Calculations on AgN2Ta [I-42d, No. 122] (ion: Cu, by: interstitial, charge: 0, directions: 1) with r2SCAN (on a learned potential's structures, which DFT didn't relax again where its forces were small, with any size correction from that potential's own relaxations) yield an interstitial copper diffusion barrier (neutral supercell, easiest path) of 0.954 eV.